Simulation summary

- Mn on W's site beside a vacancy of Se in free-standing monolayer 2H-WSe2: hybrid DFT (HSE06) (remark: a hybrid suits the metal reservoir poorly; not checked against measurements) formation energy when neutral (from α-Mn, bcc W and solid Se) 3.89 eV
- free-standing 2H-WS2 monolayer with Ru at the S site: hybrid DFT (HSE06) (remark: a hybrid suits the metal reservoir poorly; not checked against measurements) formation energy when neutral (from hcp Ru and α-S) 4.33 eV
- free-standing 2H-MoS2 monolayer with Au at the S site: rev-vdW-DF2 (remark: not checked against measurements) formation energy when neutral (from fcc Au and α-S) 3.34 eV